Simulation summary

Compound	Symmetry	Method	Result
Zn2GaPN4	I-4	a search for surface states (r²SCAN)	theoretical semilocal surface band gap 1.56 eV
AgPtO2	P2/m	r²SCAN	shear modulus 28 GPa; Young's modulus 80 GPa
Nd2Nb3Si4(101) surface	Pnma	r²SCAN	work function 3.20 eV
LaW4O12	Im-3m	r²SCAN+U	density 7.71 g/cm³; energy above competing phases 32 meV/atom; states at Fermi level 0.20 per eV per atom
BiMg3Cr8F48	P1	r²SCAN+U+rVV10	bulk modulus 24 GPa
Ba6ZrO8	Fm-3m	HSE06	theoretical least direct gap 4.02 eV
InGaN2	Pmc21	HSE06	complexity factor of the holes in HSE06 1.5; hole mass in HSE06, in the lightest direction 0.42 mₑ; hole mass in HSE06, in the heaviest direction 2.12 mₑ; least vertical distance from the holes' band to the next, near its edge, in HSE06 0.05 eV; assured complexity factor of the holes in HSE06 1.5; assured density-of-states mass of the holes in HSE06 1.17 mₑ
In31CrO32	I4mm	r²SCAN	volume 18.1 Å³ per atom